Calculated properties

Zn3PtO5 in Pmn21, no. 31; r2SCAN meta-GGA; calculated direct gap E_g^dir 1.09 eV
(110)-oriented NaCuMn2Se3 surface in Cmcm, no. 63; r2SCAN meta-GGA; surface formation energy 0.43 J/m²
LaIn3O6 in P-3m1; r2SCAN meta-GGA; magnetic moment per atom 0.00 Bohr magnetons per atom
V3O4 in I4132; r2SCAN meta-GGA; calculated direct gap E_g^dir 0.14 eV
(11-1)-oriented Ag4TeO5 surface in P-1, no. 2; r2SCAN meta-GGA (remark: perhaps lowered by a distortion); surface formation energy 0.53 J/m²
Ba2ZrO3 in Immm, no. 71; r2SCAN meta-GGA; density 5.97 g cm⁻³; ΔE vs. competing phases 121 meV atom⁻¹; energy of cohesion 5.92 eV per atom; density of states at the Fermi level 0.12 per eV per atom
Ti5Mn8 in Cm, (001) surface; r2SCAN meta-GGA; surface formation energy 2.28 J/m²
YScMnNiIr in I4/mmm, no. 139; r2SCAN meta-GGA; density 7.76 g cm⁻³; ΔE vs. competing phases 148 meV atom⁻¹; energy of cohesion 5.11 eV per atom; density of states at the Fermi level 0.47 per eV per atom